Simulation summary

orthorhombic silicon carbodiimide nitride (space group Aea2), Ga substitutional on Si
functional: DD-RSH-CAM
remark: this charge state isn't settled
shortest Ga–N bond length, q = +1: 1.83 Å
displacement of Ga from the lattice site in charge state +1: 0.07 Å